Simulation summary

| compound | symmetry | theory | remark | result | measured |
|---|---|---|---|---|---|
| Y3ZnN | Pnma | r²SCAN | - | N NQCC (absolute value) 0.249 MHz; max. NQR freq. (N) 0.221 MHz | - |
| tetragonal strontium disulfide (SrS2) | I4/mcm | r²SCAN | - | average electron effective mass 0.57 m_0 | - |
| tetragonal Ba2Au7Ga | P-4m2 | r²SCAN | - | interband contribution to ε_2 at 0.5 eV 56; interband contribution to ε_2 at 0.75 eV 24; interband contribution to ε_2 at 1 eV 34; interband contribution to ε_2 at 1.25 eV 27; interband contribution to ε_2 at 1.5 eV 23; interband contribution to ε_2 at 2 eV 17 | - |
| tetragonal LaIrPdGe2 | P4/nmm | r²SCAN | - | volume 19.2 Å3/atom | - |
| MgNiGeO4 | Imma | r2SCAN+U | - | calculated energy band gap 2.56 eV | - |
| LaYAuGa | F-43m | r²SCAN | - | mean La Bader volume 22.8 Å3; mean Y Bader volume 17.4 Å3; mean Au Bader volume 31.7 Å3; mean Ga Bader volume 29.4 Å3 | - |
| RhCuAuZn | Pmmm | r²SCAN | - | ratio of absorption cross-section to particle volume for a small sphere suspended in water at wavelengths of 400 to 700 nm 16 μm²/μm³; ratio of absorption cross-section to particle volume for a small sphere suspended in water at wavelengths of 700 to 1350 nm 5.8 μm²/μm³ | - |
| tetragonal Rb2KScF6 | I4/m | r²SCAN | - | density-of-states mass of conduction electrons 0.54 m_0; N_c at 300 K 9.8e+18 per cm³; energy separation between the two lowest conduction bands 0.31 eV; hole effective mass 25 m_0; hole DOS effective mass 31 m_0; N_v at 300 K 4.2e+21 per cm³ | - |
| TlGdSiS4 | P21 | r2SCAN+rVV10 | - | formation energy from the elements -1.36 eV/atom | - |
| monoclinic CaPb2SnBr8 | P2/m | r2SCAN+rVV10 | - | Pb 6s electron count per atom (filled states) 2.0; Pb 6s-band center vs. VBM (occupied states) -7.07 eV; Pb 6p electron count per atom (filled states) 1.3; Sn 5s electron count per atom (filled states) 2.0; Sn 5s-band center vs. VBM (occupied states) -5.04 eV; Sn 5p electron count per atom (filled states) 1.4 | - |
| tetragonal Ta2VPtN | P4/mmm | r²SCAN | - | plasma frequency 3.83 eV; √⟨v_F²⟩ 3.90 ×10⁵ m/s; figure of merit ρ_0λ 14.7 ×10⁻¹⁶ Ω m²; smallest principal plasma frequency 3.41 eV; maximum plasma frequency 4.03 eV; resistivity × MFP along the best axis 13.1 ×10⁻¹⁶ Ω m² | - |
| Dy-124 (Ba2DyCu4O8) | - | r²SCAN | metallic, and in good metals electrons carry most of the heat | ratio of bulk to shear moduli (K/G) 2.34; longitudinal acoustic velocity 5.26 km s⁻¹; transverse elastic wave velocity v_t 2.74 km s⁻¹; average speed of sound 3.07 km s⁻¹; Debye temperature θ_D 385 K; theoretical minimum κ_L 1.1 W m-1 K-1 | Debye temperature = 445 K (Dy124, calorimetric, effective value at 100 K, specific heat) |
| La2Pt3InSi4 | P-4m2 | r²SCAN | - | Fermi-level DOS projected onto La 5d orbitals (per eV per La atom) 0.43; Fermi-level DOS projected onto La 4f orbitals (per eV per La atom) 0.089; Fermi-level DOS projected onto Pt 5d orbitals (per eV per Pt atom) 0.17; Fermi-level DOS projected onto In 5s orbitals (per eV per In atom) 0.043; Fermi-level DOS projected onto In 5p orbitals (per eV per In atom) 0.12; Fermi-level DOS projected onto Si 3p orbitals (per eV per Si atom) 0.22 | - |
| rhombohedral Rb3LiNp3S8 | R-3m | r2SCAN+rVV10 | - | formation energy from the elements -1.71 eV/atom | - |
| FrAgPuS3 | Cmcm | r2SCAN+rVV10 | - | energy above the convex hull 0.0 meV/atom; ρ_calc 6.70 g/cm³; formation energy per atom including spin-orbit coupling -1.426 eV/atom | - |
| orthorhombic Cs2Li3GaO4 | Ibam | HSE | - | calculated energy band gap 5.51 eV | - |
| Fr2(NO2)(NO3) | Ima2 | r²SCAN | - | EFG tensor eigenvalue V_zz for Fr -5.07 ×10²¹ V/m²; asymmetry parameter η of the Fr EFG tensor 0.27 | - |
| monoclinic Ag5ZnGa6 | C2/m | r²SCAN | - | plasma frequency 8.10 eV; √⟨v_F²⟩ 11.7 ×10⁵ m/s; figure of merit ρ_0λ 9.17 ×10⁻¹⁶ Ω m²; smallest principal plasma frequency 6.90 eV; maximum plasma frequency 8.74 eV; resistivity × MFP along the best axis 8.07 ×10⁻¹⁶ Ω m² | - |
| monoclinic Sc3CoGa3 | C2/m | r²SCAN | - | Fermi-level DOS projected onto Sc 3d orbitals (per eV per Sc atom) 0.64; Fermi-level DOS projected onto Co 3d orbitals (per eV per Co atom) 0.72; Fermi-level DOS projected onto Ga 4s orbitals (per eV per Ga atom) 0.011; Fermi-level DOS projected onto Ga 4p orbitals (per eV per Ga atom) 0.22 | - |
| triclinic C7H8BrNO | P-1 | r2SCAN+rVV10 | - | energy above the convex hull 240 meV/atom; crystal binding energy relative to isolated atoms 4.72 eV/atom; ρ_calc 1.83 g/cm³ | - |
| monoclinic Al2SnOCl6 | P2_1/c | r2SCAN+rVV10 | - | bulk modulus K 12 GPa | - |
| rhombohedral LaCeN2 | R-3m | r²SCAN | - | volume 17.3 Å3/atom | - |
| monoclinic Sc2Cu4Zn3 | C2/m | r²SCAN | - | volume 14.5 Å3/atom | - |
| orthorhombic sodium gallium hydride (NaGaH4) | Cmcm | r²SCAN | - | electron mass parallel to the c-axis 0.40 m_0; conduction-band effective mass along a 0.93 m_0; electron mass parallel to the b-axis 1.1 m_0 | - |
| monoclinic CuGaSeS | Cc | r²SCAN | - | Ga NQCC (absolute value) 2.08 MHz; max. NQR freq. (Ga) 1.06 MHz; EFG tensor eigenvalue V_zz for Se -18.1 ×10²¹ V/m²; asymmetry parameter η of the Se EFG tensor 0.67; EFG tensor eigenvalue V_zz for S -7.04 ×10²¹ V/m²; asymmetry parameter η of the S EFG tensor 0.93 | - |
| hexagonal NdP3O9·3H2O | P-6 | r2SCAN shifted to the HSE06 gap | 4f levels left out | optical absorption edge at 1 μm⁻¹ (direct transitions only) 8.01 eV; calculated excess of the optical onset over the energy gap 0.65 eV; optical absorption edge at 10 μm⁻¹ (direct transitions only) 8.90 eV; α_dir(589 nm) 0.00 per μm; maximum theoretical PV efficiency for a 0.5-micrometer-thick absorber (direct absorption only) 0.0 % | - |
| monoclinic ScAgZn11 | C2/m | r²SCAN | - | average Bader charge of Sc 1.53 e; average Bader charge of Ag -0.57 e; average Bader charge of Zn -0.09 e | - |
| Pt2PdIn | P21/m | r²SCAN | - | interband contribution to ε_2 at 0.5 eV 79; interband contribution to ε_2 at 0.75 eV 55; interband contribution to ε_2 at 1 eV 42; interband contribution to ε_2 at 1.25 eV 32; interband contribution to ε_2 at 1.5 eV 26; interband contribution to ε_2 at 2 eV 17 | - |
| hexagonal Ba3FeIr2O9 | P6_3/mmc | r2SCAN+U | - | log-log slope of magnetic moment versus volume 0.03; incompressibility K 137 GPa | - |
| Rb2AcTa2O7 | I4/mmm | r²SCAN | - | electronic density of states at the Fermi level N(E_F) 0.090 per eV per atom | - |
| KBa2Cr2F11 | I4/mmm | r2SCAN+U | - | θ_CW -51 K | - |
| black orthorhombic cesium lead iodide | - | r2SCAN+rVV10 | - | EFG tensor eigenvalue V_zz for Cs 1.69 ×10²¹ V/m²; asymmetry parameter η of the Cs EFG tensor 0.66; Cs NQCC (absolute value) 0.140 MHz; max. NQR freq. (Cs) 0.029 MHz; EFG tensor eigenvalue V_zz for Pb 2.99 ×10²¹ V/m²; asymmetry parameter η of the Pb EFG tensor 0.56 | - |